Computed values

compound, symmetry, functional, formation energy [eV per atom]
Rb3KTc2O8, P-3m1, DFT (r2SCAN), -1.8